When Be2PbSiP4 (I-4) (on the lattice of Be2GeSiP4) is calculated with r²SCAN+rVV10, the computed band gap is 0.00 eV.